Calculated properties

HISS gives PbSi4O9 (space group No. 5) a theoretical bandgap of 5.53 eV.

DFT-r2SCAN gives InCu2BiCo2 (space group No. 156) a total magnetic moment per atom of 0.41 Bohr magnetons per atom.

DFT-PBEsol gives GaVCu2O4 (space group No. 187) a ΔH_f of -1.48 eV per atom.

DFT-r2SCAN gives Ir6TiZr (space group No. 225) (+1.6% uniaxial strain along [001], other dimensions held) a density of electronic states g(E) within roughly 0.2 eV on either side of the Fermi level of 0.714 states/eV per atom, a strain energy of 5.114 meV atom⁻¹ and a uniaxial stress (tension positive) of 6.911 GPa.